DFT results

crystal	symmetry	system	method	result
monoclinic YScGaN3	No. 8	-	PET-OMat-S (machine-learned potential)	Hill-averaged shear modulus G_H 62.14 GPa; Young's modulus E in the Hill approximation 161.6 GPa
Fe2PtNi	Pmmm	+1% biaxial strain in the (001) plane	LDA	density of electronic states g(E) within roughly 0.2 eV on either side of the Fermi level 0.738 states/eV per atom; avg. Fermi velocity v_F 3.563 10⁵ m/s; spin polarization ratio near the Fermi energy -29.31 %; maximum local spin moment 2.608 μB